formula	space group	method	result
Cu2MgSiTe3S	No. 8	r2SCAN+rVV10	formation energy relative to the convex hull 87 meV atom⁻¹; energy of cohesion 3.61 eV per atom; ρ 4.96 g cm⁻³; E_form (SOC) -0.415 eV per atom
Heusler Ru2TiSn	Fm-3m	r2SCAN meta-GGA	mean phonon frequency ⟨ω⟩ for Ru atoms 187 cm^-1; mean phonon frequency ⟨ω⟩ for Ti atoms 233 cm^-1; mean phonon frequency ⟨ω⟩ for Sn atoms 174 cm^-1
Zr4Pd2N	No. 227	r2SCAN meta-GGA	plasma frequency 2.1 eV; vF,rms 0.21 ×10⁶ m/s; electron–phonon coupling-weighted log-average phonon energy ħω_log 11 meV; root-mean-square phonon energy ħω_2 weighted by electron–phonon coupling 15 meV; λ⟨(ħω)²⟩ 130 meV²; phonon energy at 50% of the integrated e-ph coupling strength λ 12 meV
ThCN	No. 12	r2SCAN meta-GGA	total (electronic + ionic) dielectric constant 19.5